Simulation summary

r²SCAN+rVV10 predicts that the reaction Mo(NMe2)4 → Mo(NMe2)3* + NMe2* (Mo(NMe2)4 = tetrakis(dimethylamido)molybdenum) at a full inhibitor layer of aniline (bound by aniline → C6H6N* + ½ H2; 2.7 per nm²), less one molecule per cell, on clean tungsten (110) surface (surface cell area 1.48 nm²) (remark: not checked against measurements; a higher saddle may lie on the way) has a transition-state energy (relative to the separated reactants) of 0.10 eV and a shift of the transition-state energy by the inhibitor (inhibited less uninhibited surface, each at its best site) of 4.91 eV.

optB88-vdW//r²SCAN+rVV10 gives the reaction HfCp2Me2 → HfC11H13* + CH3* (HfCp2Me2 = bis(cyclopentadienyl)dimethylhafnium) at a full inhibitor layer of pyridine (bound by pyridine → C5H4N* + ½ H2; 4.7 per nm²) on clean copper (111) surface (surface cell area 1.48 nm²) (remark: not checked against measurements; a structure isn't fully relaxed; a surface atom is drawn up, over an unknown barrier; from a constrained structure, not a true saddle; the inhibitors move aside, over an unknown barrier) a transition-state energy (relative to the separated reactants) of 4.04 eV, an activation barrier (from the adsorbed state) of 4.81 eV and a shift of the transition-state energy by the inhibitor (inhibited less uninhibited surface, each at its best site) of 4.08 eV.

r²SCAN+rVV10 predicts that the reaction Al(iBu)3 → C12H26Al* + H* (by C-H scission; Al(iBu)3 = triisobutylaluminium) at a full inhibitor layer of butanethiol (bound by BuSH → C4H9S* + ½ H2; 5.9 per nm²) on bare Mo(110) (1.54 nm² cell) (remark: not checked against measurements; from a constrained structure, not a true saddle; the inhibitors move aside, over an unknown barrier) has a transition-state energy (relative to the separated reactants) of 2.83 eV, an activation barrier (from the adsorbed state) of 3.53 eV and a shift of the transition-state energy by the inhibitor (inhibited less uninhibited surface, each at its best site) of 5.39 eV.

transition-state theory on rev-vdW-DF2//r²SCAN+rVV10 gives the reaction Ru(tmm)(CO)3 → Ru(tmm)(CO)2* + CO (Ru(tmm)(CO)3 = tricarbonyl(trimethylenemethane)ruthenium) on H-terminated 4H-SiC(0001) (one H per surface Si atom) (0.98 nm² supercell, gas pressure 10 Pa) (remark: this method missed its lab check on sticking probabilities; on the hexagonally stacked one of this polytype's two terraces) a log10 of the net rate per site in s⁻¹, ignoring competing reactions (150 °C) of -18.4, a log10 of the net rate per site in s⁻¹, ignoring competing reactions (250 °C) of -14.7, a log10 of the net rate per site in s⁻¹, ignoring competing reactions (350 °C) of -12.1 and a log10 of the net rate per site in s⁻¹, ignoring competing reactions (450 °C) of -10.2.

r²SCAN+rVV10 gives the reaction O-[C3H9Si]* + Co(iPr-amd)2 → O-Co(iPr-amd)* + [C3H9Si]iPr-amd (Co(iPr-amd)2 = bis(N,N'-diisopropylacetamidinato)cobalt) at a full inhibitor layer of (dimethylamino)trimethylsilane (bound by SiMe3(NMe2) + H* → SiC3H9* + C2H7N; 0.7 per nm²) on methylated amorphous SiO2 with 2.8 Si-CH3/nm² and 1.4 OH/nm² (model of SiOCH) (surface cell area 1.45 nm²) (remark: one patch of a glass that a learned potential made; the slab may have a lower form) a reacting Si-N distance at the transition state of 1.99 Å, a reacting Co-O distance at the transition state of 2.26 Å, a reacting Si-O distance at the transition state of 2.01 Å, a reacting Co-N distance at the transition state (shorter of two) of 2.09 Å and a reacting Co-N distance at the transition state (longer of two) of 2.17 Å.

transition-state theory on ωB97M-V//r²SCAN+rVV10 predicts that the reaction O-H* + HfCp(OMe)3 → O-Hf(C5H5)(OMe)2* + MeOH (HfCp(OMe)3 = (cyclopentadienyl)trimethoxohafnium) at a full inhibitor layer of (dimethylamino)trimethylsilane (bound by SiMe3(NMe2) + H* → SiC3H9* + C2H7N; 2.5 per nm²) on amorphous HfO2 surface bearing 6.7 OH groups per nm² (1.19 nm² supercell, gas pressure 10 Pa) (remark: not checked against measurements; one patch of a glass that a learned potential made; with estimated vibrations) has a Arrhenius activation energy of the reaction from the adsorbed state (250 °C) of 0.96 eV, a log10 of the rate constant of the reaction from the adsorbed state in s⁻¹ (250 °C) of -2.0, a log10 of the reverse rate constant in s⁻¹ (250 °C) of 9.4 and a log10 of the reaction probability per collision (250 °C) of -11.6.

optB88-vdW//r²SCAN+rVV10 predicts that the reaction SiMe2(C2H4CF3)(NMe2) → C7H15F3NSi* + H* (by C-H scission, on the surface's metal atoms; SiMe2(C2H4CF3)(NMe2) = (dimethylamino)dimethyl(3,3,3-trifluoropropyl)silane) on clean TiN(100) surface (surface cell area 1.16 nm²) (remark: not checked against measurements) has a reaction energy (from the separated reactants to the adsorbed products) of -1.07 eV.

transition-state theory on r²SCAN+rVV10 gives the reaction Ru(acac)3 → Ru(acac)2* + acac* (Ru(acac)3 = tris(acetylacetonato)ruthenium) at a full inhibitor layer of aniline (bound by aniline → C6H6N* + ½ H2; 1.9 per nm²) on clean ruthenium (0001) surface (1.57 nm² supercell, gas pressure 10 Pa) (remark: not checked against measurements; an unconfirmed saddle; with estimated vibrations) a log10 of the prefactor of the reaction from the adsorbed state in s⁻¹ (250 °C) of 8.6 and a log10 of the rate constant of the reaction from the adsorbed state in s⁻¹ (250 °C) of -1.5.

r²SCAN+rVV10 gives bis(acetylacetonato)dicarbonylruthenium adsorbed on bare Pt(111) (1.67 nm² cell) (remark: the adsorbed molecule has a nearly broken bond) a molecular adsorption energy (negative if bound) of -3.09 eV.

transition-state theory on optB88-vdW//r²SCAN+rVV10 predicts that the reaction CCTBA → Co2(CO)5(C6H10)* + CO (CCTBA = dicobalt hexacarbonyl tert-butylacetylene) on amorphous Si3N4 surface with 4.3 NH2 nm⁻² and 4.3 NH nm⁻² (1.16 nm² supercell, gas pressure 10 Pa) (remark: r2SCAN+rVV10 missed its lab check on sticking probabilities; a lower, reacted state exists; its edge-sharing tetrahedra may be unusually reactive; one patch of a glass that a learned potential made; the adsorbed and transition states count from slightly different forms of the surface; the reference surface relaxed to a lower form; the slab has a lower form) has a Arrhenius activation energy of the reaction from the adsorbed state (250 °C) of 1.25 eV and a log10 of the rate constant of the reaction from the adsorbed state in s⁻¹ (250 °C) of 2.5.

HSE06-D3(BJ)//r²SCAN+rVV10 predicts that the reaction O-H* + Ru(dmbd)(CO)3 → O-Ru(CO)3(dmbd·H)* (Ru(dmbd)(CO)3 = tricarbonyl(2,3-dimethylbutadiene)ruthenium) on a-Si2N2O (NH2: 1.7 nm⁻², OH: 3.4 nm⁻², NH: 3.4 nm⁻²) (surface cell area 1.18 nm²) (remark: not checked against measurements; its edge-sharing tetrahedra may be unusually reactive; one patch of a glass that a learned potential made; the slab has a lower form) has a reaction energy (from the separated reactants to the adsorbed products, with the surface annealed) of -0.31 eV.

optB88-vdW//r²SCAN+rVV10 gives the reaction O-H* + MoO2Cl2 → O-MoO2Cl* + HCl at a full inhibitor layer of butylphosphonic acid (bound by BuPO3H2 + OH* → PC4H10O3* + H2O; 1.4 per nm²) on amorphous WO3 with 4.1 OH per nm² (a model of tungsten's native oxide) (1.46 nm² cell) (remark: not checked against measurements; one patch of a glass that a learned potential made) a reaction energy (from the separated reactants to the adsorbed products) of -0.53 eV and a reaction energy (from the separated reactants to the separated products) of -0.04 eV.